Simulation summary

| compound | space group | case | theory | result | experiment |
|---|---|---|---|---|---|
| ordered Ga1.5Al0.5O3 | Cm, no. 8 | [010] axis strained uniaxially by +1% | LDA | mh* (harmonic average over directions) 4.000 m_0 | - |
| 3R-MoS2 | - | +0.5% biaxial strain parallel to (0001) | PBE+D3(BJ) | a-axis length 3.168 Å; lattice parameter c 17.91 Å; ρ_calc 5.123 g cm⁻³; mean nearest-neighbor separation 2.402 Å; shortest S–neighbor distance in the first coordination shell 2.402 Å; maximum first-shell bond length around sulfur 2.403 Å | unstrained MoS2 (3R, R3m): density = 5.0098 g/cm³ (single crystal); unstrained MoS2 (rhombohedral, R3m): a = 3.16, c = 18.45 Å |
| WMoCo6 | P4/mmm | - | GGA-PBE | V/N 12 Å^3/atom | - |
| ZrTi5N6 | C2/m, no. 12 | - | GGA-PBEsol | DOS within ~0.4 eV of EF 0.426 states/eV per atom | - |